Computed values

* wurtzite zinc monoxide, F–Cu complex (F_{O}–Cu_{Zn}), charge state +1, Cs symmetry: RPBE at r2SCAN's lattice mean F–Zn distance (defect F to 3 Zn neighbours) 2.100 Å